{"formula": "LaY intermetallic", "sg": "P3m1", "xc": "r²SCAN", "a [angstrom]": 3.698, "unit-cell edge length c [angstrom]": 11.88}
{"formula": "ordered Cd₀.₅Zn₀.₅Te", "sg": "R3m", "case": "I_Te center (next to 1 Cd and 3 Zn), doped with 6.25% iodine", "xc": "r²SCAN", "a [angstrom]": 4.517, "unit-cell edge length c [angstrom]": 44.22, "mean distance between the dopant and its 4 nearest neighbours [angstrom]": 3.007, "relative variation of the volume per atom [%]": 2.256}
{"formula": "NbCrP", "sg": "Pnma", "case": "Zr substituting for Nb, 12.5% Zr", "xc": "GGA-PBE", "remark": "doubtful: the cells may differ in a second way, such as a distortion that only some of them made, so their differences needn't come from the stated change", "a [angstrom]": 6.310, "cell parameter along the b axis [angstrom]": 3.524, "unit-cell edge length c [angstrom]": 7.419, "relative variation of the volume per atom [%]": 0.846}
{"formula": "GeSi3", "sg": "Pmm2", "case": "Ga substituting for Si (site 6 of 6), 11.1% Ga", "xc": "GGA-PBEsol", "a [angstrom]": 3.868, "cell parameter along the b axis [angstrom]": 11.63, "unit-cell edge length c [angstrom]": 5.579}
{"formula": "SbAs7", "sg": "Pm", "case": "P substituting for As (site 7 of 7), 1 in 28", "xc": "PBE+D3(BJ)", "a [angstrom]": 6.649, "cell parameter along the b axis [angstrom]": 3.849, "unit-cell edge length c [angstrom]": 7.185, "mean distance between the dopant and its 3 nearest neighbours [angstrom]": 2.448, "relative variation of the volume per atom [%]": -0.676}
{"formula": "ordered In₀.₅Ga₀.₅AlSe₃", "sg": "Cm", "case": "Ge_Al center (4-fold site), doped with 25% germanium", "xc": "r²SCAN", "a [angstrom]": 16.80, "cell parameter along the b axis [angstrom]": 3.839, "unit-cell edge length c [angstrom]": 10.71, "mean distance between the dopant and its 4 nearest neighbours [angstrom]": 2.503, "relative variation of the volume per atom [%]": 1.007}
{"formula": "TiSn₃S₇Se", "sg": "P3m1", "case": "Ta_Sn center (site 3 of 3), 1 in every 9 substituted", "xc": "PBE+D3(BJ)", "a [angstrom]": 3.616, "unit-cell edge length c [angstrom]": 23.21, "mean distance between the dopant and its 6 nearest neighbours [angstrom]": 2.468, "relative variation of the volume per atom [%]": -0.557}
{"formula": "rh-indium(III) oxide", "xc": "GGA-PBEsol", "a [angstrom]": 5.517, "unit-cell edge length c [angstrom]": 14.54, "crystal density [g/cm^3]": 7.220, "average nearest-neighbor distance [angstrom]": 2.132, "shortest nearest-neighbor distance [angstrom]": 2.132, "measured": "a = 5.487, c = 14.51 Å (α, corundum), density 7.31 g/cm³ (rhombohedral, calculated from the unit cell)"}